Calculations on monoclinic ordered GaTe0.25S0.75 (Pm) with LC-ωPBE yield a calculated direct gap E_g,dir of 6.698 eV.
Calculations on KPbCoH6 (Cm) with r2SCANh yield a calculated direct gap E_g,dir of 2.864 eV.
Calculations on monoclinic Ag3SbTe4 (C2/m) with HSE06 yield a calculated energy band gap of 0.00 eV.
Calculations on tetragonal Rh2CoGe (I4/mmm) with PET-OMat-S (machine-learned potential) yield a formation enthalpy of -0.23 eV per atom.
Calculations on Sc3Zn2Si4 (C2/m) with PBEsol yield a N(E) within ~0.2 eV of E_F of 0.447 states/eV per atom.
Calculations on tetragonal ordered BaMg0.75Zn0.25 (P4/mmm) (biaxially strained by +2.4% in the (001) plane) with PBEsol yield a N(E) within ~0.2 eV of E_F of 0.819 states/eV per atom, an energy difference ΔE with respect to the unstrained lattice of 3.590 meV per atom and an average of the two in-plane principal stresses (tension taken as positive) of 0.559 GPa.
With HISS, we obtain for SmMn2Ga2 (I4/mmm) (remark: not the ground state) a calculated energy band gap of 0.00 eV.
With PBEsol, we obtain for TiFe3Ga2 (P4/mmm) a formation enthalpy of -0.28 eV per atom.
With PBEsol, we obtain for hexagonal Mn3N (P-6m2) an a-axis lattice constant of 2.556 angstrom, a unit-cell edge length c of 6.328 angstrom, a volumetric mass density of 8.294 g/cm3 and a mean NN distance of 2.053 angstrom.
With WC, we obtain for rhombohedral ScAgSe2 (R-3m) an average electron effective mass of 1.06 m0.
Calculations on LaLuNi4Ga2 (P-6m2) with HSE12s yield a N(E) within ~0.2 eV of E_F of 0.441 states/eV per atom, a shear modulus (VRH average) of 36.39 GPa, a Young's modulus (Voigt–Reuss–Hill average) of 97.01 GPa, an elastic stiffness constant C11 of 181.3 GPa, an elastic stiffness constant C12 of 92.60 GPa and an elastic stiffness constant C13 of 56.00 GPa.
Calculations on tetragonal Ti5Ru3 (P4/mmm) (biaxially strained by +2.4% in the (100) plane) with r²SCAN yield a N(E) within ~0.2 eV of E_F of 0.726 states/eV per atom, an energy difference ΔE with respect to the unstrained lattice of 20.98 meV per atom and an average of the two in-plane principal stresses (tension taken as positive) of 8.892 GPa.